Computed values

r²SCAN+rVV10 run on unsupported (001) nanosheet comprising 6 cationic layers of t-HfO2 (P42/nmc), H2O adsorbed on both surfaces at 2 per 25 Å² each, indexed to lattice parameters 3.6, 3.6 and 5.2 Å (remark: not checked against measurements; the film left that phase as it relaxed, and what it became depends on the search; sensitive to the arrangement of H) finished: magnitude of the vacuum-level offset between the two faces = 0.00 eV
r²SCAN+rVV10 run on a shorted capacitor of wurtzite Zn0.67Mg0.33O (0001) between Al-ended RhAl(001) electrodes, 8 cation planes thick, ordered alloy with zigzag chains of the rarer cation, CsCl-type RhAl strained to fit the film, single domain, planes counted from the interface that the polarization points away from (remark: not checked against measurements; the electrode is strained by up to 5.8%; an interface reacted) finished: layer-averaged cation Bader charge (cation layer 7) = 1.29 e, layer-averaged cation Bader charge (cation layer 8) = 0.86 e
optB88-vdW//rev-vdW-DF2 run on step HCOOH* → COOH* + H* on p-cymene-precovered Ru(10-15) (0.6 p-cymene/nm²), 1.69 nm² cell, cymene: p-cymene (remark: the same calculation in rev-vdW-DF2 missed its lab check on clean surfaces' barriers; an adsorbed state may be short-lived; the search may have missed a lower arrangement of the layer) finished: E_TS − E_IS, with the adsorbed reactant as initial state = 0.40 eV
r2SCAN run on initially bare TiN(100), after adding 8.4 Cl per nm², one impact of a neutral 50 eV Ar atom, θ = 0°, impact point 0.1 Å from the topmost atom, Cl, trajectory 0.10 Å from Cl sitting 2.2 Å above the top and 0.10 Å from top-level Ti, T = 0 K (remark: not checked against measurements; an atom too slow to escape was removed all the same; one trajectory, not a mean) finished: permanent energy change of the relaxed substrate and any sputtered or scattered species at rest, referenced to the unbombarded substrate and free projectile = 2.85 eV
RPBE on r²SCAN+rVV10 geometries run on w-GaN(0001) capacitor with LaO-terminated LaNiO3(001) electrodes under short-circuit boundary conditions, d = 8 cation planes, cubic perovskite LaNiO3 strained onto the film lattice, single-domain state (remark: not checked against measurements; an electrode reconstructed; an interface reacted) finished: out-of-plane electric field E_z inside the film (negative if antiparallel to P) = -4.9 MV/cm
rev-vdW-DF2 run on CHCCCHCHO + O → CHCCCHCO + OH reaction with all species adsorbed on Rh(100) finished: breaking C-H bond distance at the TS = 1.40 Å, H-O separation at the saddle point for the nascent bond = 1.21 Å, magnitude of the imaginary frequency at the transition state in the rigid-slab approximation = 1410 cm^-1, total net Bader charge of the adsorbed species in the TS geometry = -1.31 e, ΔZPE‡ (forward) = -0.13 eV
LAK on r²SCAN geometries run on a-InGaZnO (In:Ga:Zn = 1:2:1), O atom (bonded to 2 In and 1 Zn at 2.04 to 2.15 Å), undefected host, quenched structure no. 5 (remark: such values missed their lab check; a learned potential made the glass) finished: ¹⁷O quadrupole coupling C_Q (eQV_zz/h) = -2.54 MHz
LDA run on polar o-HfO2 with 6.25% of the cations replaced by Sc and 1.56% of the O sites left vacant as compensation, (001) film with ε_xx = ε_yy = +1% in the film plane, one Hf30Sc2O63 SQS supercell, all polar units switched together via the tetragonal phase (remark: not checked against measurements; the tetragonal structure is distorted) finished: polarisation switching barrier = 66.3 meV per formula unit, ΔE between final and initial polarization states, E_final − E_initial, with dopants kept on their original sites = 5.3 meV per formula unit, spontaneous polarization P_s (half the switched charge along c) = 50.3 μC/cm2
PBE0-D3(BJ) on r²SCAN+rVV10 geometries run on ZnSnO3 (amorphous), reaction Sn-O + H2 → Sn-H + H-O of one molecule with one Sn-O bond, for one 1.96 Å bond chosen for a low-energy transition state, attacked Sn bonded to 5 O, leaving O bonded to 2 Zn and 1 Sn at 104° and 124° to that bond (remark: a learned potential made the glass; reducing the cations instead may be far more favourable; the attacked bond doesn't fully break; a higher saddle may lie on the way) finished: calculated gamma-point energy gap of the simulation cell at the TS geometry = 2.54 eV
LAK on r²SCAN geometries run on a-InGaZnO (In:Ga:Zn = 2:3:1), In atom (bonded to 6 O; 3.91 Å from the defect) at an O vacancy (charge 0; the missing O was bonded to 2 In and 2 Ga; nearest metals Ga at 1.7 Å, In at 1.9 Å, Ga at 2.6 Å, In at 2.7 Å and Ga at 3.6 Å) (remark: such values missed their lab check, which had only other elements; a learned potential made the glass) finished: C_Q(¹¹⁵In) = 141 MHz
ωB97X-D3(BJ) run on gas-phase protonolysis TS for Co(CH2CHCH2)(CO)3 + (CH3)3CNH2 → Co((CH3)3CNH)(CO)3 + CH3CHCH2, singlet reaction channel finished: absolute frequency of the imaginary mode = 1409 cm^-1, Hirshfeld group charge Q of the atoms originating from the first reactant = -0.06 e
r²SCAN ΔSCF on HSE06 geometries run on epitaxial Al0.25Ga0.75N constrained to the in-plane lattice of its GaN(0001) substrate, Ga atom (bonded to 3 N at 1.97 to 2.08 Å and 1 Ga at 2.67 Å; 1.8 Å from the defect's centre; 3.5 Å into the GaN from the interface at the Ga face (0001) of GaN) at an N vacancy (charge -1; 4.2 Å into the GaN from the interface at the Ga face (0001) of GaN) in a stack (remark: atoms' shifts narrowly missed their lab check; one small model of the interface; the alloy is an ordered stand-in) finished: Ga 2p core-level shift (CLS) from the mean binding energy inside the GaN in the absence of the defect = -0.82 eV
G0W0@ωB97X-D3(BJ)//ωB97X-D3(BJ) run on gaseous ZnI2, name: zinc diiodide (remark: not checked against measurements) finished: ionisation energy of occupied level 8, counted from the highest, degenerate levels grouped = 21.6 eV
HSE06 run on AlN (aluminum nitride), pair made of Si incorporated on the Al sublattice and Ti incorporated on the Al sublattice, charge -1, spin 3/2, about C1 symmetry, nucleus: Ti with 4 N at 2.07 to 2.24 Å, part of the defect and with the most spin (remark: transition-metal guests' couplings missed their lab check; much of the isotropic part may be the PAW potential's error; the orbital term is left out, and may be large) finished: ⁴⁷Ti isotropic hyperfine coupling constant = 10.7 MHz
PW6B95-D3(BJ)//ωB97X-D3(BJ) run on protonolysis reaction BCl(CH3)2(g) + HCl(g) → BCl2CH3(g) + CH4(g) finished: ΔH of reaction at 298 K = -81.7 kJ/mol
PBEsol run on alpha-cristobalite SiO2 (101) surface carrying 4.9 × 10¹⁴ single silanols/cm², band of the symmetric C-H stretch of CH3 bonded to Hf (one mode per cell) at the reacting site after the step O-H* + Hf(MeCp)2Me(OMe) → O-Hf(MeCp)2Me* + MeOH, cell covering 1.6 square nanometres (remark: not checked against measurements; the product may have lower forms) finished: out-of-plane IR intensity per cell = 3.8 km/mol
r2SCAN run on amorphous In-Zn mixed oxide with a molar In-to-Zn ratio of 1:3, O atom (bonded to 2 In and 2 Zn; 2.50 Å from the defect) at an O vacancy holding two H (charge +2; as one H on metal and a hydroxyl; the missing O was bonded to 3 In and 1 Zn; nearest metals Zn at 1.7 Å, In at 2.0 Å, In at 2.6 Å, In at 3.0 Å and In at 3.6 Å) (remark: such values missed their lab check; a learned potential made the glass) finished: ¹⁷O quadrupole coupling C_Q (eQV_zz/h) = -2.59 MHz, quadrupolar asymmetry parameter η_Q = 0.63
optB88-vdW//rev-vdW-DF2 run on the reaction Mo(CH2CHCHCH2)2(CH2CHCHCH)* → Mo(CH2CHCHCH2)2* + CH2CHCHCH* on Mo(110) (remark: the same calculation in rev-vdW-DF2 missed its lab check) finished: E_TS − E_IS, with the adsorbed reactant as initial state = 1.99 eV
r2SCAN run on O vacancy in amorphous In–Si–O with a cation ratio In:Si of 14:1, averaged over sites, E_F = CBM, ½O2 reference (remark: a learned potential made the glass; not checked against measurements) finished: E_f (q = +2) = 1.87 eV
B3LYP-D4/C-PCM with no outer waters run on [Sn(CH2N5)(CH3N5)(OH)] dissolved in water, distorted trigonal pyramidal, singlet, ligand bound by 2 ring N, protonated at ring N; ligand, in any protonation state: 5-aminotetrazolate finished: highest vibrational wavenumber in the harmonic approximation = 3800 cm^-1
B2GP-PLYP-D3(BJ)//ωB97X-D3(BJ) run on gaseous Cr(CO)4(PF3), name: tetracarbonyl(trifluorophosphine)chromium (remark: not checked against measurements; spin-contaminated) finished: EA_v = 1.36 eV, adiabatic electron affinity = 2.36 eV, anion VDE = 2.73 eV
DD-PBE0 on HSE06 geometries run on HfZrO4 (HZO) in Pc, pair made of Si incorporated on the Hf sublattice and a vacancy on the O sublattice, polar orthorhombic phase, Hf and Zr in alternate (001) planes, charge -1, spin 1/2, on the O site with 2 Hf and 1 Zr at a mean 2.11 Å, about C1 symmetry, nucleus: Hf with 6 O at 2.01 to 2.28 Å, 3.29 Å from the atom with the most spin (remark: the isotropic part lacks core polarization) finished: isotropic hyperfine coupling constant of ¹⁷⁷Hf = 24.7 MHz, ¹⁷⁷Hf dipolar HFC A_dip (A∥ = A_iso + 2A_dip) = 3.02 MHz
r2SCAN run on MgO (magnesia), B incorporated on the Mg sublattice, charge +1, C3v symmetry, atom: the defect's B, with 3 O and 3 Mg as neighbours finished: on-site force constant along the stiffest axis (all other atoms fixed) = 40.7 eV/Å², intermediate principal value of the onsite force-constant tensor Φ_ii (all other atoms clamped) = 40.7 eV/Å², minimum principal value of the onsite force-constant tensor Φ_ii (all other atoms clamped) = 16.9 eV/Å²
rev-vdW-DF2 run on a-InGaZnO4 (6.9 OH/nm²), band of the Ga-O stretch of OH bonded to Ga (one mode per cell) at the reacting site before the step O-H* + SiH3(NiPr2) → O-SiH3* + HNiPr2, cell covering 1.2 square nanometres (remark: not checked against measurements; one small patch, and a learned potential made the glass) finished: out-of-plane IR intensity per cell = 21 km/mol
r²SCAN+rVV10//rev-vdW-DF2 run on elementary step *SiHCl3 → *SiHCl2 + *Cl on Si-terminated C54-TiSi2(111) in the presence of 4.4 preadsorbed CH3CH(CH3)O per nm², 1.36 nm² of surface per periodic cell (remark: the same calculation in rev-vdW-DF2 missed its lab check on clean surfaces' barriers; the layer has a lower arrangement that the search missed; the surface itself rearranges; counts from the reactant's rearranged layer; the search may have missed a lower arrangement of the layer; the barrier may be too low, as DFT didn't follow the whole path; a lower path may have been missed) finished: transition-state energy referenced to the vapor-phase reactant = 1.56 eV
rev-vdW-DF2 with HSE06 band edges run on YAG (yttrium aluminum garnet), Ar in an interstitial position, Δμ_i = 0 for all elements, relative to the elemental phases (remark: a lower state may be missing; not checked against measurements) finished: ΔH_f (E_F = E_VBM + E_g/2) = 8.11 eV, favored charge state for the Fermi level at the gap center = 0.00 e
PBEsol run on bixbyite scandia, pair made of Ga incorporated on the Sc sublattice and a vacancy on the Sc sublattice, at the energy minimum of the migration path (remark: a rival form or path lies close; not checked against measurements) finished: relaxation volume in charge state -3 with the Fermi level at the valence band maximum = 5.8 Å³, relaxation volume in charge state -3 with the Fermi level at the conduction band minimum = 2.8 Å³
HSE06 run on regular Si-O bond near the interface of HfO2/nitrided SiO2 on Si(001), 1.4 Å into the amorphous SiO2 from interface 2, the first interface of SiO2 with HfO2, total charge 0, reaction: among the atoms of Si-O + a free H atom, a step that breaks Hf-O and Hf-O and forms Hf-O, Hf-O, Hf-O and O-H (remark: one path at one site in one model; a more direct path may be much lower; the path may cross electronic states; may include a change elsewhere in the stack; not checked against measurements) finished: activation barrier in the forward direction = 1.08 eV
r2SCAN run on Nb on W's site in amorphous Ru46W28N26, mean over sites (remark: not checked against measurements; a learned potential made the glass; only 2 sites gave a value) finished: E_sub with μ_Nb and μ_W set to the bulk elements = -1.29 eV
HSE06 run on a Si vacancy with added 3 H near the interface of amorphous SiO2 on amorphous InGaZnO4, 1.8 Å into the amorphous SiO2 from interface 1 (remark: one site in one model; includes a wider rearrangement of the stack; an unsure charge correction; not checked against measurements) finished: interstitial-H binding energy (positive if bound) relative to 3 separate H_i 4.1 Å into amorphous SiO2, Fermi energy at the a-InGaZnO4 CBM = 6.24 eV
TASK on r²SCAN+rVV10 geometries run on hexagonal wurtzite Al0.67Sc0.33N(0001) slab between the Ti-terminated (111) surfaces of two TiN electrodes shorted together, 8 cation planes thick, ordered alloy with zigzag chains of the rarer cation, rock-salt TiN strained to fit the film, single domain, with Si in place of all the outermost cations at its top interface, polarized away from the top interface (remark: not checked against measurements; the electrode is strained by up to 5.6%; an interface reacted; carriers spilled into the film in r2SCAN+rVV10, so barriers and fields reflect a pinned band edge, not the interface) finished: out-of-plane electric field E_z inside the film (negative if antiparallel to P) = 14.6 MV/cm
B3LYP-D4/C-PCM run on cleavage of the Ga–N bond by HCl in water for the GaF2(H2O)-NHGa(OH)2(H2O) cluster model of GaN, via initial addition of the incoming ligand to the metal, 1 M etchant as a preformed complex, 3 added explicit waters (remark: this method missed its lab check; the metal has fewer neighbors than in many solids, so may react far more easily than its film; the metal may hold too few waters; ωB97M-V's barriers on metals are below measured ones; forms with a further bridge, which can be much lower, were left out) finished: increase in Gibbs energy at 25 °C across the pair of points setting the barrier in ωB97M-V = 56.4 kJ/mol